VN (I41md)
functional: r2SCAN shifted to the HSE06 gap
computed excess of the optical onset over the energy gap: 0.22 eV
threshold energy for direct absorption of 10 per micrometer: 1.20 eV
linear absorption coefficient (direct transitions, 589 nm): 66 per μm
theoretical maximum power conversion efficiency of a 0.5 μm thick solar cell from direct absorption: 8.4 %

La₃SeS₃ (R3̄)
functional: r2SCAN+rVV10
Im ε_inter at ħω = 0.5 eV: 9.1
Im ε_inter at ħω = 0.75 eV: 6.5
Im ε_inter at ħω = 1 eV: 3.0
Im ε_inter at ħω = 1.25 eV: 3.0
Im ε_inter at ħω = 1.5 eV: 1.6
Im ε_inter at ħω = 2 eV: 1.1

C28H24Cd2N6O12 (P-1)
functional: r2SCAN+rVV10
minimum hydrogen–oxygen bond distance d_min: 0.98 Å
minimum hydrogen–carbon bond distance d_min: 1.08 Å
minimum nitrogen–oxygen bond distance d_min: 1.23 Å
minimum carbon–oxygen bond distance d_min: 1.24 Å
minimum nitrogen–carbon bond distance d_min: 1.32 Å
closest C–C contact distance: 1.36 Å

BaPd12Ge6 (R-3m)
functional: DFT-r2SCAN
lightness in the CIE L*a*b* color space: 78
CIELAB a*: -2
CIELAB b*: 8
CIELAB chroma C*: 9